DFT results

rhombohedral graphite (carbon) (No. 166), under biaxial strain of -1.2% in the (0001) plane by r2SCAN+rVV10 => strain normal to the (0001) plane -0.325 %
Sc3Se2P2 (C2/m) by r2SCAN meta-GGA => density of states within about 0.2 eV of the Fermi level 0.381 states/eV per atom